According to r2SCAN+rVV10 with HSE06 band edges, the NbN(100)/MoSe$_2$ monolayer junction (remark: this method failed a lab check: a barrier's change between two contacts, against spectra) has a φ$_{Bn}$ of 0.340 eV and a φ$_{Bp}$ of 1.46 eV.
According to r2SCAN+rVV10 with HSE06 band edges, P63/mmc Ru(10-10) on Fm-3m SrO(100), fit 2 (remark: this method failed a lab check: a barrier's change between two metals on one substrate) has a φ$_{Bn}$ of 1.92 eV and a φ$_{Bp}$ of 2.85 eV.
According to r2SCAN+rVV10 with HSE06 band edges, an In(101)/BaI$_2$(001) Schottky contact, lattice match 3 (remark: this method failed a lab check: a barrier's change between two metals on one substrate) has a φ$_{Bn}$ of 1.75 eV and a φ$_{Bp}$ of 2.15 eV.
At the r2SCAN+rVV10 with HSE06 band edges level, P-6m2 WN(0001) on P63/m Si3N4(0001) (remark: this method failed a lab check: a barrier's change between two metals on one substrate) shows a φ$_{Bn}$ of 3.71 eV and a φ$_{Bp}$ of 2.08 eV.
At the r2SCAN+rVV10 with HSE06 band edges level, a cubic TaN(100)/In$_2$Si$_2$O$_7$(110) Schottky contact (remark: this method failed a lab check: a barrier's change between two metals on one substrate) shows a φ$_{Bn}$ of 0.526 eV and a φ$_{Bp}$ of 4.25 eV.
According to r2SCAN+rVV10 with HSE06 band edges, a W$_5$Si$_3$(100)/CaCrO$_4$(110) Schottky contact (remark: this method failed a lab check: a barrier's change between two metals on one substrate) has a φ$_{Bn}$ of 0.280 eV and a φ$_{Bp}$ of 3.28 eV.
At the r2SCAN+rVV10 with HSE06 band edges level, ThO$_2$(110) covered by Ti(0001) shows a φ$_{Bn}$ of 1.33 eV.
Experimentally, Ni on ZrO2 (cubic) has a Schottky barrier for electrons of 2.04 eV (single crystal, (001) face, yttria-stabilised, about 0.5 monolayer Al at interface, from gap 5.80 eV minus hole barrier, XPS) and a Schottky barrier for holes of 3.76 eV (single crystal, (001) face, yttria-stabilised, about 0.5 monolayer Al at interface, XPS). According to r2SCAN+rVV10 with HSE06 band edges, a Ni(100)/tetragonal ZrO$_2$(100) Schottky contact, lattice match 3 (remark: this method failed a lab check: a barrier's change between two metals on one substrate) has a φ$_{Bn}$ of 1.98 eV and a φ$_{Bp}$ of 3.71 eV.
At the r2SCAN+rVV10 with HSE06 band edges level, a LaCuO$_3$(10$\bar{1}$4)/AlP(110) Schottky contact (remark: this method failed a lab check: a barrier's change between two metals on one substrate) shows a φ$_{Bn}$ of 0.960 eV and a φ$_{Bp}$ of 1.31 eV.
At the r2SCAN+rVV10 with HSE06 band edges level, a Zr(0001)/Ga$_2$S$_3$(010) Schottky contact (remark: this method failed a lab check: a barrier's change between two metals on one substrate) shows a φ$_{Bn}$ of 1.39 eV and a φ$_{Bp}$ of 1.59 eV.
At the r2SCAN+rVV10 with HSE06 band edges level, monolayer GeSe on TaC(100) (remark: this method failed a lab check: a barrier's change between two contacts, against spectra) shows a φ$_{Bn}$ of 0.450 eV and a φ$_{Bp}$ of 1.42 eV.
According to r2SCAN+rVV10 with HSE06 band edges, P-6m2 NbN(10-10) on Fm-3m CaS(100) (remark: this method failed a lab check: a barrier's change between two metals on one substrate) has a φ$_{Bn}$ of 3.01 eV and a φ$_{Bp}$ of 0.387 eV.
According to r2SCAN+rVV10 with HSE06 band edges, a PrB$_6$(111)/MgBr$_2$(0001) Schottky contact (remark: this method failed a lab check: a barrier's change between two metals on one substrate; 4f levels left out) has a φ$_{Bn}$ of 1.29 eV and a φ$_{Bp}$ of 4.17 eV.
At the r2SCAN+rVV10 with HSE06 band edges level, an Al(100)/BaSnO$_3$(100) Schottky contact, lattice match 2 (remark: this method failed a lab check: a barrier's change between two metals on one substrate) shows a φ$_{Bn}$ of -0.580 eV and a φ$_{Bp}$ of 3.16 eV.
According to r2SCAN+rVV10 with HSE06 band edges, a Ni$_3$C(01$\bar{1}$2)/Li$_3$As(0001) Schottky contact (remark: this method failed a lab check: a barrier's change between two metals on one substrate) has a φ$_{Bn}$ of 0.238 eV and a φ$_{Bp}$ of 0.844 eV.
At the r2SCAN+rVV10 with HSE06 band edges level, a Ti(0001)/Cu$_3$NbS$_4$(110) Schottky contact (remark: this method failed a lab check: a barrier's change between two metals on one substrate) shows a φ$_{Bn}$ of 0.637 eV and a φ$_{Bp}$ of 1.94 eV.